Calculated properties

According to PBE+D3(BJ), phenacite-type Ge3N4(0001) (film 7.7 angstroms in thickness) has a valence band maximum below the vacuum level of 5.93 eV. According to DFT-PBE, the (0001) surface of covellite CuS (P63/mmc) (21.6 Å film) has a work function φ of 3.75 eV.